cubic NaLiPt4 (F-43m) / PBE (remark: doubtful) / near-Fermi-level density of states (DOS, window half-width ≈ 0.4 eV) 0.403 states/eV per atom